Calculated properties

Task: estimate the transition-state theory on HSE06-D3(BJ)//r2SCAN+rVV10 result for the reaction Si-H* + HfCl4 → Si-HfCl3* + HCl (ligand exchange on a hydrogen-ended surface) on 4H-SiC(0001), with one H on each top Si atom (0.98 nm² cell) (remark: not checked against measurements; on the hexagonally stacked one of this polytype's two terraces).
Answer: log10 of the gas-surface reaction rate in s⁻¹ per free site at a reactant gas pressure of 1 Torr and 100 °C -27.3, log10 of the gas-surface reaction rate in s⁻¹ per free site at a reactant gas pressure of 1 Torr and 200 °C -21.3, log10 of the gas-surface reaction rate in s⁻¹ per free site at a reactant gas pressure of 1 Torr and 300 °C -17.3, log10 of the gas-surface reaction rate in s⁻¹ per free site at a reactant gas pressure of 1 Torr and 400 °C -14.5, lg(k/s⁻¹), adsorbed state → TS, at 100 °C -22.2 and lg(k/s⁻¹), adsorbed state → TS, at 200 °C -14.9

Task: estimate the transition-state theory on HSE06-D3(BJ)//r2SCAN+rVV10 result for the reaction O-H* + Si(nPr)Cl3 → O-SiCl3* + C3H8 (first ligand exchange) on α-cristobalite SiO2(101) with 4.9 single silanols per nm² (1.63 nm² cell) (remark: r2SCAN+rVV10 missed its lab check on barriers).
Answer: log10 of the gas-surface reaction rate in s⁻¹ per free site at a reactant gas pressure of 1 Torr and 100 °C -18.2, log10 of the gas-surface reaction rate in s⁻¹ per free site at a reactant gas pressure of 1 Torr and 200 °C -14.6, log10 of the gas-surface reaction rate in s⁻¹ per free site at a reactant gas pressure of 1 Torr and 300 °C -12.2, log10 of the gas-surface reaction rate in s⁻¹ per free site at a reactant gas pressure of 1 Torr and 400 °C -10.5, lg(k/s⁻¹), adsorbed state → TS, at 100 °C -13.7 and lg(k/s⁻¹), adsorbed state → TS, at 200 °C -8.4